First-principles data

Task: estimate the r²SCAN result for LuScF6 (Fm-3m).
Answer: total magnetic moment per atom 0.00 Bohr magnetons per atom

Q: What does r²SCAN+U give for NiF₃ (P321)?
A: The total magnetic moment per atom is 0.25 Bohr magnetons per atom.

Q: What does r²SCAN give for TaSiAs (P4/nmm)?
A: The total magnetic moment per atom is 0.00 Bohr magnetons per atom.

Q: What does r²SCAN give for ThMn2GaC (Cmcm)?
A: The total magnetic moment per atom is 0.00 Bohr magnetons per atom.

Q: What does r²SCAN+rVV10 give for KNb₃O₈ (Cmcm)?
A: The total magnetic moment per atom is 0.00 Bohr magnetons per atom.

Q: What does GGA-PBE give for AlO₂H (R-3m)?
A: The total magnetic moment per atom is 0.00 Bohr magnetons per atom.

Q: What does GGA-PBE give for Li₁₃Mg₂Si₃ (P6/mmm)?
A: The total magnetic moment per atom is 0.00 Bohr magnetons per atom.

Q: What does r²SCAN+rVV10 give for KSc2InSe4 (P-6m2)?
A: The total magnetic moment per atom is 0.00 Bohr magnetons per atom.

Q: What does GGA-PBE give for GdPdSn (P-62m)?
A: The total magnetic moment per atom is 0.00 Bohr magnetons per atom.

Task: estimate the GGA-PBE result for LiLa2IrO6 (P21/c).
Answer: total magnetic moment per atom 0.20 Bohr magnetons per atom

Q: What does r²SCAN give for CoMnP₂O₇ (C2)?
A: The total magnetic moment per atom is 0.00 Bohr magnetons per atom.

Q: What does r²SCAN+rVV10 give for Cs₃MgCl₅ (I4/mcm)?
A: The total magnetic moment per atom is 0.00 Bohr magnetons per atom.